C12H24HgI2O6 (space group C2/m); r2SCAN + SOC; valence-band spin splitting: 0.00 meV; valence-band spin-splitting constant: 0.00 eV Å; magnitude of the conduction-band spin splitting: 0.00 meV; conduction band spin splitting parameter αc: 0.00 eV Å
CsKCdI4 (space group P21/m); r2SCAN+rVV10; average atomic basin volume of cesium from Bader analysis: 41.4 Å^3; average atomic basin volume of potassium from Bader analysis: 23.6 Å^3; average atomic basin volume of cadmium from Bader analysis: 22.2 Å^3; average atomic basin volume of iodine from Bader analysis: 56.3 Å^3
ZrIn2Al (space group I4/mmm, tetragonal); r2SCAN meta-GGA; rigidity modulus: 65.1 GPa; E: 158 GPa; Poisson's ratio: 0.22; mass density: 7.00 g/cm³; bulk modulus (K): 92.5 GPa; universal anisotropy index A^U: 0.43
Mn6O7F5 (space group P1); r2SCAN+U; average atomic basin volume of manganese from Bader analysis: 7.8 Å^3; average atomic basin volume of oxygen from Bader analysis: 12.2 Å^3; average atomic basin volume of fluorine from Bader analysis: 11.7 Å^3
silver(I) oxide (space group Ibam, orthorhombic); r2SCAN + SOC; r²SCAN energy gap with spin-orbit interaction: 0.30 eV [experimental value: Ag2O (Pn-3m): band gap 1.2 eV (300 K)]
Sc2SnP (space group R-3m, rhombohedral); r2SCAN meta-GGA; phosphorus 3p occupation number per atom: 4.0; band center ε_3p − EF of occupied P states: -3.30 eV
Sr3La2N4 (space group C2/m); r2SCAN meta-GGA; total solar absorptance of an opaque surface: 74 %; luminous transmittance of a 10 nm thick film: 55 %; energy width ΔE of the hyperbolic window: 0.00 eV; average interband dielectric loss factor ε″ over the 800–2500 nm band: 4.2
Zr2Ni2Cu (space group Immm); r2SCAN meta-GGA; 44 component of the elastic stiffness tensor in Voigt notation: 39.3 GPa; 55 component of the elastic stiffness tensor in Voigt notation: 39.3 GPa; 66 component of the elastic stiffness tensor in Voigt notation: 79.5 GPa
Zn3Ga2Al3 (space group Cmcm, orthorhombic); r2SCAN meta-GGA; energy width ΔE of the hyperbolic window: 0.00 eV; average interband dielectric loss factor ε″ over the 800–2500 nm band: 83
Tl4AgPu3S8 (space group R-3m, rhombohedral); r2SCAN+rVV10; calculated band gap in the semiconducting spin channel: 1.64 eV
V2CrFe (space group P4/mmm, tetragonal); r2SCAN meta-GGA (remark: metallic, and in good metals electrons carry most of the heat); K/μ: 1.19; longitudinal sound velocity vL: 5.94 km/s; transverse sound velocity: 3.74 km/s; mean sound speed: 4.12 km/s; T_Debye: 526 K; minimum phonon thermal conductivity: 1.4 W m⁻¹ K⁻¹
Mg3Ni6Si2 (space group Im-3m, cubic); r2SCAN meta-GGA; unsigned quadrupole coupling constant (QCC) of Ni: 13.4 MHz; highest NQR transition frequency for Ni: 6.73 MHz; Vzz(Si): 6.66 ×10²¹ V/m²; EFG asymmetry parameter η at the Si site: 0.00
C14H18O12S2Zn (space group P-1, triclinic); r2SCAN+rVV10; calculated dE_g^dir/d ln V: 0.72 eV; bulk modulus (K): 23.6 GPa
Sc4PdCuGa2 (space group R-3m, rhombohedral); r2SCAN meta-GGA; C_abs/V of a small sphere in water (400–700 nm): 18 μm²/μm³; C_abs/V of a small sphere in water (700–1350 nm): 9.9 μm²/μm³
Rb3Li2F6 (space group Fmmm); r2SCAN meta-GGA; degree of spin polarization of the current: -100 %
CsYCoSe3 (space group Cmcm, orthorhombic); r2SCAN+rVV10; calculated smallest direct band-gap energy Eg,dir: 1.02 eV